fcc Ir Σ3(112)[1-10] symmetric tilt GB with Ti solute, substituting for Ir, 1.38 solute atoms per nm²; PBEsol + Landauer transport (remark: the same calculation in r2SCAN missed its lab check on pure metals' clean boundaries; the solute hardly binds there; the solute's site lies off the boundary plane; may not be converged); Δγ_GB (specific resistance change from the clean GB): 0.082 fΩ m²; Sharvin-corrected specific resistance: 0.644 fΩ m²; average reflection probability R: 56.4 %; Landauer conductance per unit area: 0.8763 ×10¹⁵ S/m²
Sn substitutionals on Ti sites at the (113) TB in C54 TiSi2, 2.79 solute atoms per nm², with a the shortest axis and c the longest; PBEsol + Landauer transport (remark: the same calculation in r2SCAN missed its lab check on pure metals' clean boundaries; may not be converged); Δγ_GB (specific resistance change from the clean GB): 0.91 fΩ m²; Sharvin-corrected specific resistance: 2.57 fΩ m²; average reflection probability R: 60.6 %; Landauer conductance per unit area: 0.2361 ×10¹⁵ S/m²
oxygen at a Σ5 coincidence-site-lattice symmetric tilt boundary in fcc Al, (310) plane and [001] tilt axis, interstitial, 3.96 solute atoms per nm²; LAK + Landauer transport (remark: the same calculation in r2SCAN missed its lab check on pure metals' clean boundaries; may not be converged); Δγ_GB (specific resistance change from the clean GB): 0.338 fΩ m²; Sharvin-corrected specific resistance: 0.688 fΩ m²; average reflection probability R: 49.3 %; Landauer conductance per unit area: 0.7158 ×10¹⁵ S/m²
bcc W Σ5 (310)[001] symmetrical tilt grain boundary containing Mg, substituting for W, 1.26 solute atoms per nm²; LAK + Landauer transport (remark: the same calculation in r2SCAN missed its lab check on pure metals' clean boundaries; may not be converged); Δγ_GB (specific resistance change from the clean GB): 0.31 fΩ m²; Sharvin-corrected specific resistance: 1.60 fΩ m²; average reflection probability R: 55.0 %; Landauer conductance per unit area: 0.3442 ×10¹⁵ S/m²
W substituting for Ni at the Σ3 (111)[1-10] symmetric tilt grain boundary in CsCl-type NiAl, 1.76 solute atoms per nm²; LAK + Landauer transport (remark: the same calculation in r2SCAN missed its lab check on pure metals' clean boundaries; may not be converged); Δγ_GB (specific resistance change from the clean GB): 0.404 fΩ m²; Sharvin-corrected specific resistance: 1.12 fΩ m²; average reflection probability R: 54.7 %; Landauer conductance per unit area: 0.4877 ×10¹⁵ S/m²
Mo substituting for Al at the Σ5 (310)[001] symmetric tilt grain boundary in L12 Al3Sc, 1.89 solute atoms per nm²; PBEsol + Landauer transport (remark: the same calculation in r2SCAN missed its lab check on pure metals' clean boundaries; may not be converged); Δγ_GB (specific resistance change from the clean GB): -0.030 fΩ m²; Sharvin-corrected specific resistance: 1.73 fΩ m²; average reflection probability R: 50.1 %; Landauer conductance per unit area: 0.2897 ×10¹⁵ S/m²
interstitial O at the Σ5 (310)[001] symmetric tilt grain boundary in θ-CuAl2, 2.2 solute atoms per nm²; LAK + Landauer transport (remark: the same calculation in r2SCAN missed its lab check on pure metals' clean boundaries; may include another fault beside the boundary; may not be converged); Δγ_GB (specific resistance change from the clean GB): 0.276 fΩ m²; Sharvin-corrected specific resistance: 0.799 fΩ m²; average reflection probability R: 42.0 %; Landauer conductance per unit area: 0.5259 ×10¹⁵ S/m²
Ta_Si substitutional defect at the Σ5 (310)/[001] symmetric tilt GB in fluorite CoSi2, 1.12 solute atoms per nm²; LAK + Landauer transport (remark: the same calculation in r2SCAN missed its lab check on pure metals' clean boundaries; a lower structure may exist; may not be converged); Δγ_GB (specific resistance change from the clean GB): 0.14 fΩ m²; Sharvin-corrected specific resistance: 2.61 fΩ m²; average reflection probability R: 67.3 %; Landauer conductance per unit area: 0.2575 ×10¹⁵ S/m²
Ag substituting for Ru at the Σ3 (111)[1-10] symmetric tilt grain boundary in CsCl-type RuAl, 1.62 solute atoms per nm²; r2SCAN + Landauer transport (remark: this method missed its lab check on pure metals' clean boundaries; the solute hardly binds there; the solute's site lies off the boundary plane; may not be converged); Δγ_GB (specific resistance change from the clean GB): 0 fΩ m²; Sharvin-corrected specific resistance: 1.50 fΩ m²; average reflection probability R: 67.6 %; Landauer conductance per unit area: 0.4504 ×10¹⁵ S/m²
H at the Σ11 [1-10] symmetric tilt grain boundary with (332) boundary plane in fcc Cu, interstitial, 0.83 solute atoms per nm²; r2SCAN + Landauer transport (remark: this method missed its lab check on pure metals' clean boundaries; may not be converged); Δγ_GB (specific resistance change from the clean GB): 0.017 fΩ m²; Sharvin-corrected specific resistance: 0.199 fΩ m²; average reflection probability R: 18.3 %; Landauer conductance per unit area: 0.9166 ×10¹⁵ S/m²
Ru substituting for Si at the (011) twin boundary in MnP-type NiSi, 1.51 solute atoms per nm²; r2SCAN + Landauer transport (remark: this method missed its lab check on pure metals' clean boundaries; may not be converged); Δγ_GB (specific resistance change from the clean GB): 0.66 fΩ m²; Sharvin-corrected specific resistance: 2.50 fΩ m²; average reflection probability R: 58.4 %; Landauer conductance per unit area: 0.2341 ×10¹⁵ S/m²
Ni in bcc Mo (at the Σ7 (321)[-111] STGB), substituting for Mo, 5.38 solute atoms per nm²; r2SCAN + Landauer transport (remark: this method missed its lab check on pure metals' clean boundaries; the solute changed the boundary's structure; may not be converged); Δγ_GB (specific resistance change from the clean GB): 0.244 fΩ m²; Sharvin-corrected specific resistance: 1.01 fΩ m²; average reflection probability R: 54.6 %; Landauer conductance per unit area: 0.5407 ×10¹⁵ S/m²
Ni at the Σ3 (111)[1-10] symmetric tilt grain boundary (coherent twin) in fcc Rh, substituting for Rh, 3.2 solute atoms per nm²; LDA + Landauer transport (remark: the same calculation in r2SCAN missed its lab check on pure metals' clean boundaries; what a magnetic solute adds depends strongly on the functional; the functionals differ on the solute's moment; may not be converged; its magnetic state is unsure); Δγ_GB (specific resistance change from the clean GB): 0.0695 fΩ m²; Sharvin-corrected specific resistance: 0.147 fΩ m²; average reflection probability R: 24.4 %; Landauer conductance per unit area: 1.665 ×10¹⁵ S/m²